DFT results

crystal; symmetry; system; method; calculated band-gap energy [eV]
Lu2RuP; Amm2; on the lattice of La2RuP; HSE; 0.00
YClBr2; C2/m; -; DD-r²SCANH; 6.96
InHfF₅; #44; same cell size and shape as InTiF₅; HSE; 4.15
Hg₂Mg₄SeTe₅; #156; +1.6% strain along [112̄0], no Poisson relaxation; HSE; 0.66
TaPdGe; #187; -; HSE; 0.00
BeHg3S4; P-43m; -; WC; 0.32
Zr₂TiGeO₈; #44; -; PBEsol0; 4.47
ScAlN₂; #115; -; AM05; 2.08